First-principles data

With r2SCAN+rVV10, we obtain for ScSiTe3 [R-3] an incompressibility of 26 GPa.
With r2SCAN meta-GGA, we obtain for ordered Zr₀.₇₅Ti₀.₂₅N [No. 164] a calculated band-gap energy of 0.00 eV.
Calculations on CsMg₃GeBi [No. 129] (temperature: 300) with Boltzmann equation in r2SCAN yield a mean phonon thermal conductivity at 300 K calculated with the r2SCAN functional of 2.42 W/m·K, a lowest principal lattice thermal conductivity at 300 K from the phonon Boltzmann equation with r2SCAN force constants of 0.72 W/m·K, a highest-to-lowest directional ratio of lattice thermal conductivity κl at 300 K obtained by solving the BTE with r2SCAN force constants of 4.54, an average phonon linewidth-to-frequency ratio at 300 K from the Boltzmann transport equation with r2SCAN of 1.57 % and a relative coherence contribution to the lattice thermal conductivity at 300 K (BTE, r2SCAN) of 4.65 %.
Calculations on LiAlSe2 [I-42d] with r2SCAN+rVV10 yield an incompressibility of 42 GPa.
Calculations on TaNbN2 [P3m1] with r2SCAN meta-GGA yield an atomic volume of 10.8 Å3/atom.
With r2SCAN meta-GGA, we obtain for AlSr₂ [No. 12] an atomic volume of 42.3 Å3/atom.
With r2SCAN meta-GGA, we obtain for Sc₄N₃ [No. 12] an incompressibility of 158 GPa.
With G0W0 from r2SCAN, before the exciton, we obtain for BaSrTi2O6 [P4/mmm] a calculated G0W0 band gap without excitonic effects of 3.46 eV.
With r2SCAN, for the best-conducting or the mean polarisation, we obtain for Ba4FeZnN2 [P4/mmm] (remark: above a zero of ε1 at 1.18 eV that is too damped to count) a ħω_p of the lowest plasmon (most conductive polarisation or polarisation average) of 8.44 eV.
Calculations on the (100) surface of Ga₆Cu₆Zr [No. 71] with r2SCAN meta-GGA yield a surface energy γ of 1.43 J m-2.
Calculations on MgHgCd2S4 [I-42m] with r2SCAN+rVV10 yield a net magnetic moment μ of 0.00 Bohr magnetons per atom.
Calculations on CrMoO6 [P21/c] with HSE06 hybrid DFT yield a calculated band-gap energy of 3.30 eV.